Computed values

Hf3P2 (Pnma), r2SCAN structure, axes b < c < a by LAK -> mean Fermi velocity 3.69 ×10⁵ m/s
amorphous InGaZnO_x (In/Ga/Zn molar ratio 1/1/4), O atom (bonded to 2 In and 2 Zn; 3.54 Å from the defect) at an O vacancy (charge 0; the missing O was bonded to 2 In and 2 Zn; nearest metals In at 1.8 Å, In at 2.2 Å, Zn at 2.4 Å, Zn at 3.0 Å and Zn at 3.4 Å) by LAK on r2SCAN geometries (remark: such values missed their lab check; a learned potential made the glass; it may ionize in a larger cell) -> quadrupole coupling C_Q of ¹⁷O 2.18 MHz